First-principles data

r²SCAN+rVV10 with HSE06 band edges gives YOI on ZrNCl (remark: this method failed a lab check: barrier for holes) an Ev(bottom layer) - Ev(top layer) of -0.599 eV.